Crystal, Space group, Case, Method, Remark, Result, observed
Pb2MnUO6, R3, -, r²SCAN+U, -, energy above competing phases 36 meV/atom, -
Ac2O3, Pnma, -, hybrid DFT (HSE06), -, calculated least direct gap 4.25 eV; calculated band gap with spin-orbit coupling 3.80 eV, -
dibismuth tritelluride, P-3m1, "temperature: 600, bands: hse06, doping: 19", r²SCAN's bands fitted to HSE06's (with spin-orbit coupling), -, "band gap of the bands used, in HSE06 with spin-orbit coupling, negative for an overlap 0.12 eV", -
Sn4As, R-3m, (11-23) surface, DFT (r2SCAN), -, surface energy 0.46 J/m2, -
LuZnHfN3, P6_3mc, -, r²SCAN+rVV10, -, energy of formation -1.55 eV/atom, -
ordered Mg0.5Zn0.5SiAs2, I-4, -, DFT (r2SCAN), -, bulk modulus 71 GPa, -
DyAl2C2, P-3m1, -, "r²SCAN, for the best-conducting or the mean polarisation", -, photon energy at which transitions between bands give an ε2 of 1 for the best-conducting or the mean polarisation 1.23 eV; energy of the lowest plasmon for the best-conducting or the mean polarisation 2.02 eV, -
Bi2TiO5, Cmc2_1, -, "HSE06 with spin-orbit coupling where it matters, at 300 K", -, density-of-states mass of the electrons in HSE06 0.66 mₑ, -
Pb4Lu2O7, P2_1, -, DFT (r2SCAN), -, volume 18.7 Å³/atom, -
MgMn4Be10As10, C2/m, -, MS2, -, bulk modulus 87 GPa, -
Ti4NbN5, I4/m, spin-orbit: if heavy, isotropic Eliashberg theory in r²SCAN, -, "superconducting temperature by isotropic Eliashberg theory in r2SCAN, with any correction for spin-orbit coupling 13.7 K", -
Cs2MgTiMo4O16, P-1, (001) surface, DFT (r2SCAN), may be polar, surface energy 0.70 J/m2, -
B3 aluminium arsenide, -, -, hybrid DFT (HSE06), -, energy of formation -0.61 eV/atom, formation enthalpy -27.8 kcal/mol (298 K)
TaNb2Te, P4/nmm, spin-orbit: if heavy, "derived from Eliashberg theory (on r²SCAN's linear response, with PBEsol's spin-orbit correction)", -, depairing current density without defects 43 MA/cm², -
CoCu3Al6, P-3m1, -, DFT (r2SCAN), -, volume 14.2 Å³/atom, -
Li2In4AlAs3Se4, I-4m2, -, r²SCAN+rVV10, -, bulk modulus 46 GPa, -